{"compound": "Ba2CrS4", "space_group": "Pnma", "method": "HSE06", "computed smallest valence-to-conduction band separation at the same k-point [eV]": 1.60}
{"compound": "La3IrPt2Zn3", "space_group": "P-62m", "system": "193Ir Mössbauer spectrum", "method": "r2SCAN", "chemical isomer shift of Ir relative to iridium metal [mm/s]": 1.07}
{"compound": "MnGaBrCl4", "space_group": "C2/m", "method": "r²SCAN+U+rVV10", "mean atoms-in-molecules (AIM) charge on Mn [e]": 1.39, "mean atoms-in-molecules (AIM) charge on Ga [e]": 1.65, "mean atoms-in-molecules (AIM) charge on Br [e]": -0.62, "mean atoms-in-molecules (AIM) charge on Cl [e]": -0.61}
{"compound": "Mg3Ag3Ga2", "space_group": "P-62m", "method": "r2SCAN", "lightness (L*)": 88, "CIELAB a* (+ red, − green)": -3, "b* (CIELAB color)": -2, "C* (CIELAB color)": 4}
{"compound": "NiIr4ZnGa2", "space_group": "P4/mmm", "method": "r2SCAN", "unscreened free-carrier plasma energy ħω_p [eV]": 5.09, "smallest eigenvalue of the unscreened plasma frequency tensor [eV]": 4.85, "energy of the lowest plasmon mode [eV]": 20.32, "total solar absorptance of an opaque surface [%]": 43, "daylight transmission at 10 nm thickness [%]": 21, "spectral extent of optical hyperbolicity [eV]": 0.00}
{"compound": "Y2ZrFe9", "space_group": "R-3m", "method": "r2SCAN", "net spin moment [Bohr magnetons per atom]": 1.58}
{"compound": "Bi2NiTiO6", "space_group": "R3", "method": "r²SCAN+U", "∂Eg/∂p [meV/GPa]": -29.4, "computed bandgap volume deformation potential αV [eV]": 3.11, "computed hydrostatic deformation potential of the lowest direct gap (dE/d ln V) [eV]": 4.32, "volume dependence of the magnetic moment, ∂ln m/∂ln V": 0.01, "bulk modulus [GPa]": 106}
{"compound": "Li2CdGeBr6", "space_group": "R3", "method": "r²SCAN+rVV10", "average electron effective mass [m_0]": 1.00}
{"compound": "YNiRhSn", "space_group": "F-43m", "method": "r2SCAN", "mean Y Bader volume [Å3]": 13.6, "mean Ni Bader volume [Å3]": 15.6, "mean Rh Bader volume [Å3]": 20.7, "mean Sn Bader volume [Å3]": 20.1}
{"compound": "BaSm2NiO5", "space_group": "Immm", "method": "r²SCAN+U", "occupation n_2p per O atom": 5.1, "oxygen 2p band centre (filled states only, valence band top at zero) [eV]": -2.26}
{"compound": "C10H10ClNO", "space_group": "P21", "method": "r²SCAN+rVV10", "E above hull [meV/atom]": 203, "E_coh per atom [eV per atom]": 4.93, "volumetric mass density [g/cm3]": 1.46}
{"compound": "Ca7In10", "space_group": "R-3m", "method": "r2SCAN", "plasma energy ħω_p [eV]": 2.79, "root-mean-square Fermi velocity [×10⁵ m/s]": 4.48, "figure of merit ρ0λ [×10⁻¹⁶ Ω m²]": 34.3, "ωp,min [eV]": 2.62, "maximum plasma energy ħω_p [eV]": 2.87, "ρ × λ (best axis) [×10⁻¹⁶ Ω m²]": 33.6}
{"compound": "CoNiPd4", "space_group": "Cmmm", "method": "r2SCAN", "mean Co Bader volume [Å3]": 10.6, "mean Ni Bader volume [Å3]": 10.8, "mean Pd Bader volume [Å3]": 15.3}
{"compound": "GeSe2", "space_group": "Ibam", "method": "r²SCAN+rVV10", "mean Ge Bader volume [Å3]": 15.3, "mean Se Bader volume [Å3]": 35.9}
{"compound": "BaPd6As2", "space_group": "P4/mmm", "method": "r2SCAN", "Fermi-level density of states [per eV per atom]": 0.65}
{"compound": "BaP2", "space_group": "Pc", "method": "r²SCAN+rVV10", "mean Ba Bader volume [Å3]": 27.1, "mean P Bader volume [Å3]": 26.4}
{"compound": "Cs3Tm3PaS8", "space_group": "R-3m", "method": "HSE06", "remark": "4f levels left out", "computed smallest valence-to-conduction band separation at the same k-point [eV]": 1.72}
{"compound": "LiSc2TaN4", "space_group": "Fmm2", "method": "r2SCAN", "volume per atom [Å³/atom]": 10.8}
{"compound": "Ba2(CO3)F2", "space_group": "Pbcn", "method": "r²SCAN shifted to the HSE06 gap", "long-wavelength refractive index": 1.62, "electronic dielectric constant": 2.62, "n at 589 nm": 1.63, "birefringence in the long-wavelength limit": 0.082, "birefringence value (Δn) at λ = 589 nm": 0.086, "Abbe's number": 70}
{"compound": "La2Pt3Ge", "space_group": "Fmmm", "method": "r2SCAN", "E_f [eV per atom]": -1.15}
{"compound": "Ce6TiSi2S14", "space_group": "P3", "method": "r2SCAN", "occupation n_3p per S atom": 4.6, "sulfur 3p band centre (filled states only, valence band top at zero) [eV]": -3.72}
{"compound": "LaAuSbS", "space_group": "R-3m", "method": "r²SCAN+rVV10", "mean atoms-in-molecules (AIM) charge on La [e]": 1.83, "mean atoms-in-molecules (AIM) charge on Au [e]": -0.87, "mean atoms-in-molecules (AIM) charge on Sb [e]": 0.28, "mean atoms-in-molecules (AIM) charge on S [e]": -1.24}
{"compound": "Sr10As4O3", "space_group": "I4/mmm", "method": "r²SCAN+rVV10", "interband ε2 at 3 eV": 4.6, "interband ε2 at 5 eV": 5.9}
{"compound": "Cs3SrMg2H9", "space_group": "P-3m1", "method": "r2SCAN", "mean Cs Bader volume [Å3]": 33.6, "mean Sr Bader volume [Å3]": 19.6, "mean Mg Bader volume [Å3]": 6.6, "mean H Bader volume [Å3]": 13.8}